Simulation summary

* Fe2TaGe (Fm-3m): SevenNet-0 (machine-learned potential) softest optical mode frequency at q = 0 (negative if unstable) 129.7 cm-1
* ZrZnGa2 (P4/mmm), at 1.5 GPa: r²SCAN (remark: without LO-TO splitting) ω_max(Γ) 248 cm-1
* cubic Mg₆ZrTe₈ (Fm3̄m, cubic): r²SCAN ρ_calc 4.987 g/cc, average nearest-neighbor distance 2.955 Å, unit-cell edge length a 11.88 Å, average distance from the Te site to its first coordination shell 2.965 Å
* hexagonal PbSTe (P6₃mc, hexagonal), at the lattice parameters of SnSTe: HSE06 average DOS within approximately ±0.2 eV of the Fermi level 0.755 states/eV per atom
* triclinic ZrAuCl₆ (P1̄, triclinic), -1% (010) biaxial strain: optB88-vdW theoretical E_g 0.0 eV
* orthorhombic Mn₂OsSi (Pmmm, orthorhombic): LDA total magnetic moment per atom 0.5 μ_B/atom
* TiSi2-type TiGe₂, -0.5% (001) biaxial strain: r²SCAN longest Ge–X distance (X = first-shell neighbor) 2.896 Å, lattice strain Δd/d_0 of the (001) planes 0.230 %
* DySBr (Pmmn): r²SCAN+D3(BJ) maximum site-projected spin moment 4.825 μ_B
* AgCu8 (I4/mmm), +0.8% biaxial strain in the (001) plane: r²SCAN lattice strain Δd/d_0 of the (001) planes -1.196 %
* ilmenite-type CaPbO₃ (R3̄, rhombohedral): MACE-MPA-0+D3(BJ) (machine-learned potential) E_f -2.0 eV/atom
* Be4ZrTi (Immm): SOGGA E_f -0.1 eV/atom
* monoclinic K₃Ag₂AuCl₆ (C2/m, monoclinic): HSE06 theoretical minimum direct energy gap 4.896 eV